Calculated properties

We ran DFT (PBEsol) on Ba3EuH4Cl4 (space group No. 107) and found that its net spin moment is 0.58 Bohr magnetons per atom.

When Pd substituting for Pt in Pt3In2 (space group P63/mmc) (1 in 24) is calculated with r2SCAN meta-GGA, the substitutional energy is -0.03 eV.

We ran DFT (PBEsol) on a neutral S-site vacancy (V_S) (4-fold site) in Hf4AuS8 (space group No. 119) (simulation box of 26 atoms) and found that its N(E) within ~0.4 eV of E_F is 0.314 states/eV per atom.

When P at the Ge position (P_Ge) (site 2 of 2) in ordered Ge0.25Si0.75 (space group No. 157) (doped with 11.1% phosphorus) is calculated with HSE06 hybrid DFT, the theoretical widest DOS gap near the Fermi level E_F is 0.806 eV and the theoretical occupied-unoccupied gap is 0.000 eV.

We ran DFT (PBEsol) on a slab model of the (001) surface of Nb2Cu (thickness ~9 Å, Cr replacing the outermost Nb atoms) and found that its N(E) within ~0.2 eV of E_F is 0.981 states/eV per atom, its spin polarization around the Fermi energy is -23.97 % and its maximum site-projected spin moment is 2.121 μ_B.

When BaVSn2F8 (space group No. 2) is calculated with HSE06 hybrid DFT, the theoretical VBM–CBM gap is 1.88 eV.

When the (010) surface of HfTi3Si4 (space group Pmc21) (10.1 Å film) is calculated with DFT (PBEsol), the theoretical VBM–CBM gap is 0.00 eV.

We ran r2SCAN meta-GGA on Lu3InS2O4 (space group P1) and found that its CBM effective mass is 0.42 m_0.

We ran HSE06 hybrid DFT on Sr3Cu2Zn2As4 (space group P-3m1) and found that its N(E) within ~0.4 eV of E_F is 0.010 states/eV per atom.

We ran DFT (PBEsol) on the (10-10) face of Ti2FeAl3 (space group No. 194) (d_slab = 4.4 Å) and found that its vacuum work function is 3.88 eV.

When the (1 0 1) face of Mn4FeNi5 (space group No. 123) (d_slab = 10.7 Å) is calculated with r2SCAN meta-GGA, the N(E) within ~0.2 eV of E_F is 0.335 states/eV per atom and the maximum site-projected spin moment is 4.149 μ_B.

We ran DFT (PBEsol) on Hf4FeGa (space group No. 124) and found that its C33 is 133.5 GPa, its C44 is 38.85 GPa, its ν_VRH is 0.346, its polycrystalline longitudinal elastic wave velocity v_l is 3.643 km/s, its S-wave velocity of the polycrystalline material is 1.769 km/s and its θ_D^el is 223.8 K.